Computed values

## Ga3BN2Sb2 (space group Pm)
r2SCAN+D4+SOC results
average DOS within approximately ±0.2 eV of the Fermi level: 0.224 states/eV per atom

## Ni$_4$Co$_3$Fe (space group #71)
DFT-PBEsol results
average DOS within approximately ±0.2 eV of the Fermi level: 1.100 states/eV per atom
spin polarization near the Fermi level: -67.08 %
maximum spin magnetic moment on a single atom: 2.549 μ_B

## body-centered cubic elemental gallium (space group #229)
WC results
average DOS within approximately ±0.2 eV of the Fermi level: 0.403 states/eV per atom
average Fermi velocity: 16.36 10⁵ m/s
ΔE relative to Pa$\bar{3}$: -8.11 meV/atom

## Ga$_2$AgTa (space group #123)
DFT-PBEsol results
average DOS within approximately ±0.2 eV of the Fermi level: 0.296 states/eV per atom
average Fermi velocity: 6.249 10⁵ m/s
shear modulus (VRH average): 57.93 GPa
Hill-averaged Young's modulus: 154.1 GPa
c$_{11}$: 205.5 GPa
c$_{12}$: 131.6 GPa

## Ca$_6$Ba (space group #148)
SOGGA results
average DOS within approximately ±0.2 eV of the Fermi level: 1.421 states/eV per atom

## TaTiSTe$_3$ (space group #156)
DFT (LDA) results
average DOS within approximately ±0.2 eV of the Fermi level: 0.643 states/eV per atom

## CV$_2$ (space group #164)
GW (G0W0@PBEsol) results
average DOS within approximately ±0.2 eV of the Fermi level: 0.361 states/eV per atom
average Fermi velocity: 2.298 10⁵ m/s

## CoReS4 (space group Cmmm)
LDA+U results
average DOS within approximately ±0.2 eV of the Fermi level: 0.769 states/eV per atom